Simulation summary

crystal, space group, system, theory, remark, result
magnesium oxide (MgO), Fm-3m, "Zr substituting for Mg (ZrMg), defect charge +1, spin magnetic moment 1 μB", DFT-r2SCAN, -, on-site spring constant k_min of zirconium in the most compliant direction 23.5 eV/Å²; middle eigenvalue of the on-site force-constant matrix of Zr 25.8 eV/Å²; on-site force constant of Zr along the stiffest direction 25.8 eV/Å²
AlF adsorbed on Al-terminated D023-ZrAl3(110), -, -, optB88-vdW//rev-vdW-DF2, the same calculation in rev-vdW-DF2 missed its lab check on binding energies, "adsorption Gibbs free energy ΔG_ads(T, p) at T = 200 °C and p = 10 Pa, harmonic approximation -0.41 eV; adsorption Gibbs free energy ΔG_ads(T, p) at T = 300 °C and p = 10 Pa, harmonic approximation -0.19 eV; adsorption Gibbs free energy ΔG_ads(T, p) at T = 400 °C and p = 10 Pa, harmonic approximation 0.03 eV"
first intermediate in the aqueous cleavage of the Si-Si bond of SiF3-SiH2OH (a cluster model of silicon) by water, -, "3 further explicit waters, in pure water, associative path; at this point: adduct", B3LYP-D4/C-PCM, -, Si–Si_LG distance (LG: leaving group) 2.343 Å; Si–O bond distance (new bond) 1.692 Å; bond angle between the newly attached and departing groups 121 deg
a-In–Ga–Zn–O with cation ratio In:Ga:Zn = 1:4:1, -, "O atom (bonded to 1 Ga and 2 Zn; 3.30 Å from the defect) at an O vacancy holding one H (charge +1; as H on metal; the missing O was bonded to 3 Ga and 1 Zn; nearest metals Ga at 1.8 Å, Ga at 2.0 Å, Ga at 2.4 Å, Zn at 2.6 Å and Ga at 3.6 Å)", DFT-r2SCAN, such values missed their lab check; a learned potential made the glass, nuclear quadrupole coupling constant C_Q of ¹⁷O 4.51 MHz; quadrupolar asymmetry parameter ηQ 0.51
bare Mo(110), -, "band of the C-H stretch of CH3 bonded to N (the lower in wavenumber of 2 such; one mode per cell) at the reacting site after the step SiMe3(NMe2) → SiMe3* + NMe2*, 1.1 nm² cell", rev-vdW-DF2, such values missed their lab check in r2SCAN+rVV10; the product may have lower forms, harmonic vibrational wavenumber ν̃ 2783 cm-1
monoclinic hafnium oxide, -, "complex of Sn substituting for Hf and In substituting for Hf (SnHf–InHf), charge -1, atom: O with 2 Hf at 2.12 to 2.24 Å, 1 Sn at 2.14 Å and 1 In at 2.26 Å, 2.1 Å from the defect", HSE06 ΔSCF on r²SCAN geometries, such values missed their lab check, O 1s binding energy shift with respect to the corresponding site in the pristine bulk -0.38 eV; ΔEB(O 1s) relative to the perfect-crystal O site average -0.13 eV
β-Si3N4, P63/m, "Mg on Si's site next to interstitial H, net spin 1 μB at charge -2 and 0 μB at charge -3", DFT-r2SCAN, "one charge is never the lowest (negative U); it has rearranged away from the named sites; the pair isn't bound at some charges; one vibration describes it poorly; the carrier changes its orbital on the way; such barriers missed their lab check, and real ones can be far lower", "classical electron-capture energy barrier from the crossing of the configuration-coordinate curves, initial charge -2 0.00 eV; non-radiative electron-capture barrier by Marcus theory, starting from charge state -2 0.00 eV; Marcus-theory energy barrier to hole capture, initial charge -3 0.19 eV"
body-centered cubic tungsten, -, "complex of the vacancy and substitutional Ni (VW–NiW), ground-state configuration along the migration path", DFT-r2SCAN, the same calculation in PBEsol missed its lab check, "diagonal component of the isotropic elastic dipole tensor, P11 = P22 = P33 (positive for lattice expansion) -19.2 eV"
(0001)-oriented wurtzite Zn0.67Mg0.33O between short-circuited aluminum-terminated CoAl(001) electrodes, -, "8 cation planes thick, ordered alloy with zigzag chains of the rarer cation, CsCl-type CoAl strained to fit the film, single domain, planes counted from the interface that the polarization points away from", r²SCAN+rVV10, not checked against measurements; an interface reacted, average Bader charge of the cations in cation plane 7 1.24 e; average Bader charge of the cations in cation plane 8 0.92 e
ordered AlSb0.75As0.25, P-43m, "interstitial Ag (Ag_i), chemically ordered alloy", DD-RSH-CAM, "a lower state may be missing; spin-orbit coupling matters here, and is left out; a less sure level; may be too deep; less sure for a partly filled d or f shell; this method missed its lab check", (+1/0) donor level above the valence band 1.40 eV; (+1/0) donor level below the conduction band 0.07 eV
added Hf atom in a-SiN:H (H content 20 at.%), -, "defect charge +2, EF at mid-gap, mean over cells (lowest-energy site in each)", r²SCAN+rVV10 on r²SCAN geometries, not checked against measurements; the glass is a bond-switching model, E_sol vs. bulk Hf 0.39 eV; solution energy relative to a free hafnium atom -6.30 eV
non-crystalline Ga-Zn oxide of metal composition Ga:Zn = 5:1, -, "O atom (bonded to 2 Ga and 1 Zn; 3.44 Å from the defect) at an O vacancy (charge +2; the missing O was bonded to 2 Ga and 1 Zn; nearest metals Ga at 2.0 Å, Ga at 2.1 Å, Zn at 2.5 Å, Ga at 3.6 Å and Zn at 3.7 Å)", LAK on r²SCAN geometries, such values missed their lab check; a learned potential made the glass, nuclear quadrupole coupling constant C_Q of ¹⁷O 5.19 MHz
ordered Mg0.75Cd0.25Te, P-43m, "vanadium substituting for Cd, ordered structure, atoms exchanged with the bulk elements", rev-vdW-DF2 with HSE06 band edges, not checked against measurements, formation energy for EF in the middle of the band gap 1.56 eV; most stable charge state with the Fermi level at midgap 1 e
an extra Co atom in amorphous Ta2O5, -, Fermi level at mid-gap, r²SCAN+rVV10 on r²SCAN geometries, not checked against measurements; a learned potential made the glass, charge state with the lowest formation energy 2 e
the gas-phase ligand exchange TiH3F + AlH3 → TiH4 + AlH2F, -, -, CCSD(T)//ωB97X-D3(BJ), not checked against measurements, molar reaction enthalpy ΔrH at T = 298 K 55.8 kJ/mol
4H-silicon carbide, -, "interstitial Ta (Ta_i), 4H polytype, charge +2, spin 1/2, about Cs symmetry, nucleus: C with 4 Si at 1.88 to 1.89 Å, 4.61 Å from the atom with the most spin, mean of 2 alike", DD-PBE0 on HSE06 geometries, -, carbon-13 contact hyperfine coupling 7.73 MHz; b(¹³C) (where A∥ = a + 2b) 0.73 MHz; spin-up minus spin-down electron count in the atom's Voronoi cell 0.007 electrons
amorphous SiO2 with 4.1 × 10¹⁴ OH groups/cm², -, "reaction O-H* + O-P(NMe2)2* → (O)2P(NMe2)* + HNMe2 (later ligand exchange; following O-H* + P(NMe2)3 → O-P(NMe2)2* + HNMe2; the grafted P is bonded to one O of the surface), cell area 1.45 nm²", r²SCAN+rVV10, one patch of a glass that a learned potential made; charges from the smooth valence density, net Bader charge of the reacting O at the TS -1.47 e; net Bader charge of the reacting H at the TS 0.46 e; net Bader charge of the reacting P at the TS 1.97 e; net Bader charge of the reacting N at the TS -1.15 e
zinc-blende gallium arsenide, -, "complex of Cu substituting for Ga and B substituting for Ga (CuGa–BGa), charge -1, Cs symmetry, local vibrational mode: the 2nd highest of 3", DFT-r2SCAN, a nearby empty level may soften the modes too much, ω_harm 480 cm-1; vibrational wavenumber in the harmonic approximation using a cell with 64 sites and a single k point 488 cm-1; harmonic LVM frequency for ¹⁰B instead of ¹¹B at the defect B site 501 cm-1
precursor complex in the gas-phase ligand metathesis of SiH3OCH3 with BH3 giving SiH4 and BH2OCH3, -, in the singlet electronic state, ωB97X-D3(BJ), -, r(B–O) for the bond made in the reaction 1.64 Å; MBO of the B–O bond that forms in the reaction 0.51
c-silicon, -, "complex of substitutional Zn and substitutional Ge (ZnSi–GeSi), total spin moment of 2 μB in the 0 charge state and 1 μB in the -1 charge state", DFT-r2SCAN, the spin is unsure; depends on the cell's size, ΔQ (0/-1) 1.03 amu^½ Å; maximum ionic displacement between the 0 and -1 charge states 0.06 Å
carbon (C), Fd-3m, "substitutional Ru (RuC), charge +1, spin 1/2, about D2d symmetry, nucleus: C with 4 C at 1.54 to 1.56 Å, 2.96 Å from the atom with the most spin, mean of 8 alike", DD-PBE0 on HSE06 geometries, -, carbon-13 contact hyperfine coupling -1.20 MHz; b(¹³C) (where A∥ = a + 2b) 0.64 MHz; spin-up minus spin-down electron count in the atom's Voronoi cell -0.001 electrons
the gas-phase dissociation Mg(SiMe3)2⁺ → Mg(SiMe3)⁺ + SiMe3, -, -, ωB97M-V//ωB97X-D3(BJ), not checked against measurements, energy change on dissociation at 0 K 1.39 eV
P-for-W substitution in amorphous W4N, -, averaged over sites, RPBE on r²SCAN geometries, not checked against measurements; a learned potential made the glass; sites were chosen for an easy hop of the host's atom, "energy gained on bringing a W vacancy from far away to a neighbouring site 0.32 eV; activation barrier for a jump into an adjacent vacant W site 0.45 eV; Q − Q_self for the vacancy hop, with W as the self-diffusing atom (barrier difference less binding) -0.67 eV"
YAG (Y3Al5O12), Ia-3d, Re on Y's site, r²SCAN with HSE06 band edges, such peaks were too low in GaN, PL band maximum ħω_max for radiative capture of a CBM electron in charge state +2 2.77 eV
CuI on η2-CuAl(001) with mixed Al/Cu termination (cell axes ordered b < c < a), -, -, rev-vdW-DF2, -, ΔZPE_ads 0.02 eV; Bader net charge Q_ads -0.93 e; work function change upon adsorption at one adsorbate per 1.23 nm² 0.31 eV; highest harmonic vibrational frequency of the adsorbate 223 cm-1
dimolybdenum nitride (Mo2N), I41/amd, Pd hopping between interstitial positions, PBEsol on r²SCAN geometries, "not checked against measurements; the host's order may not be its lowest; the perfect host can distort, which makes this less sure; a lower, disordered structure isn't counted", "Em in the (001) plane 2.22 eV; activation energy for migration in three dimensions 2.22 eV; transition-state solution energy of Pd, highest saddle, vs. elemental bulk Pd 6.43 eV"
amorphous Ga-Zn oxide (Ga:Zn = 2:1), -, "O atom (bonded to 3 Ga; 2.96 Å from the defect) at interstitial H (charge +1; as a hydroxyl; nearest metals Zn at 2.4 Å, Ga at 2.4 Å, Ga at 2.6 Å, Zn at 2.6 Å and Ga at 2.8 Å)", HSE06 on r²SCAN geometries, "such values missed their lab check; a learned potential made the glass; includes a lasting rearrangement of the glass; the sign means little, as η is near 1", nuclear quadrupole coupling constant C_Q of ¹⁷O 5.67 MHz
ordered Hf0.5Zr0.5O2, Cmmm, "Re substituting for Zr (ReZr), Δμi = 0 for all elements, relative to the elemental phases", rev-vdW-DF2 with HSE06 band edges, not checked against measurements, formation energy for EF in the middle of the band gap 7.05 eV; most stable charge state with the Fermi level at midgap 1 e
tantalum (Ta), Im-3m, "S solute substituting for Ta at the screw dislocation with Burgers vector 1/2⟨111⟩, slip vector 1/2⟨111⟩, line sense along ⟨111⟩, one defect per 8.5 Å of dislocation length", DFT-PBEsol, -, "nearest-neighbor distance of S at the dislocation core 2.52 Å; Löwdin atomic charge of S at the dislocation core 0.03 e; distance of the lowest-energy site from the dislocation core centre 2.1 Å; excess Voronoi volume of the lowest-energy site, evaluated in the undecorated dislocation core 2.5 %"
titanium carbide (TiC), Fm-3m, "vacancy-mediated migration of Sc, on the Ti sublattice, in a pair with one Ti vacancy", DFT-r2SCAN, not checked against measurements, binding energy of the solute–vacancy pair (positive values mean binding) 0.45 eV
Ge on Si's site near the interface of SiO2 on Si0.75Ge0.25(001) strained to Si, -, "5.8 Å deep in the a-SiO2 layer measured from interface 1, bonded to 4 O", DFT-HSE06, one site in one model; shallow levels aren't counted, lowest-energy charge state over the entire Si0.75Ge0.25 bandgap 0.00 e
zircon-type hafnium silicate, -, "complex of interstitial H and B substituting for Si (H_i–B_Si), charge +1, spin 1/2, about C1 symmetry, nucleus: O with 1 B at 1.42 Å and 2 Hf at 2.15 to 2.22 Å, 2.49 Å from the atom with the most spin", DFT-HSE06, -, ¹⁷O A-tensor eigenvalue of smallest magnitude 2.95 MHz; principal component of A(¹⁷O) with the second-largest magnitude 3.36 MHz; ¹⁷O principal hyperfine coupling constant (largest in magnitude) -18.5 MHz; core correction A1c to the ¹⁷O Fermi-contact hyperfine coupling 5.76 MHz